When FeAsSe (P21/c) (at 600 K) is calculated with DFT-r2SCAN, the frequency at 50% cumulative lattice thermal conductivity for 100 nm grains is 116 cm⁻¹ and the frequency at 90% cumulative lattice thermal conductivity for 100 nm grains is 207 cm⁻¹.

When holes in LaP3O9 (C2221) is calculated with HSE06 + spin-orbit coupling, the thermoelectric power at room temperature and a carrier density of 1e+18 cm⁻³ is 726 μV/K, the thermoelectric power at room temperature and a carrier density of 1e+19 cm⁻³ is 527 μV/K, the thermoelectric power at room temperature and a carrier density of 1e+20 cm⁻³ is 329 μV/K and the thermoelectric power at room temperature and a carrier density of 1e+21 cm⁻³ is 132 μV/K.

When PdSrF4 (I4/mcm) is calculated with DFT-r2SCAN, the average self-force constant of Sr is 124 N/m, the average self-force constant of Pd is 368 N/m and the average self-force constant of F is 113 N/m.

When MgSn2O3 (Pnma) is calculated with DFT-r2SCAN (remark: without LO-TO splitting), the top zone-centre optical mode is 569 cm⁻¹.

When Cr2F5 (dichromium pentafluoride) (C2/c) (300 K) is calculated with r2SCAN+U, the median vg (heat carriers, highest-κ direction) is 2.5 km/s and the median lifetime of heat-carrying phonons along the direction of highest thermal conductivity is 2.5 ps.

When BaSF (C2/m) is calculated with DFT-r2SCAN, the frequency of the strongest Raman-active phonon is 162 cm⁻¹, the % of total integrated Raman intensity in the dominant peak is 25, the absolute Raman efficiency of the dominant peak is 66 ×10⁻⁹ per cm per sr, the differential Raman cross section per unit volume summed over all lines is 270 ×10⁻⁹ per cm per sr and the average ion-clamped dielectric constant is 3.57.

When LaAgSeS (R-3m) is calculated with r2SCAN+rVV10 and r2SCAN, the electron Fröhlich coupling constant is 1.30, the electron polaron binding energy is 34 meV, the conduction-band polaron mass is 0.62 mₑ, the hole Fröhlich coupling constant is 1.95, the polaron binding energy for holes is 52 meV and the m* (hole polaron) is 1.5 mₑ.

When conduction electrons in MgEr2Ge2 (P4/mbm) is calculated with DFT-HSE06, the thermoelectric power at room temperature and a carrier density of 1e+18 cm⁻³ is 1 μV/K, the thermoelectric power at room temperature and a carrier density of 1e+19 cm⁻³ is 1 μV/K, the thermoelectric power at room temperature and a carrier density of 1e+20 cm⁻³ is 1 μV/K and the thermoelectric power at room temperature and a carrier density of 1e+21 cm⁻³ is 2 μV/K.

We ran r2SCAN + spin-orbit coupling on conduction electrons in Cs2NaYCl6 (dicesium sodium yttrium hexachloride) (Fm-3m) and found that its largest ratio of power factor to scattering time at room temperature is 17 ×10¹⁰ W/(m K² s), its largest ratio of power factor to scattering time at 600 K is 30 ×10¹⁰ W/(m K² s) and its largest ratio of power factor to scattering time at 900 K is 33 ×10¹⁰ W/(m K² s).

When ZnGeAsP (I212121) (300 K) is calculated with DFT-r2SCAN, the phonon thermal conductivity is 23 W/mK, the isotopically pure lattice thermal conductivity is 24 W/mK, the lattice thermal conductivity κL for 100 nm grains is 7.5 W/mK, the phonon thermal diffusivity is 13 mm²/s, the constant-volume heat capacity is 1.77 MJ/(m³ K) and the anharmonic phonon line width in % of frequency (heat-capacity-weighted average) is 0.74.

When positive charge carriers (holes) in Hf2Se3S (P-3m1) is calculated with r2SCAN + spin-orbit coupling (remark: The undoped crystal's own electrons and holes change the coefficient by 10 μV/K or more up to 10¹⁹ per cm³ at 900 K, and the second set's often at heavier doping and lower temperature too. Those values hang on the gap, and on giving electrons and holes the same relaxation time. r2SCAN usually makes a gap too narrow. HSE06 gives these bands a gap of 1.05 eV), the thermoelectric power at 900 K and a carrier density of 1e+18 cm⁻³ is 184 μV/K, the thermoelectric power at 900 K and a carrier density of 1e+19 cm⁻³ is 421 μV/K, the thermoelectric power at 900 K and a carrier density of 1e+20 cm⁻³ is 262 μV/K and the thermoelectric power at 900 K and a carrier density of 1e+21 cm⁻³ is 100 μV/K.

When NiBaF5 (P212121) (600 K) is calculated with r2SCAN+U, the percentage ratio of third-order to harmonic forces under classical thermal sampling is 27, the 100 × τ_4ph⁻¹/τ_total⁻¹ for heat-carrying modes is 15 and the percentage of lattice thermal conductivity from wave-like tunnelling is 40.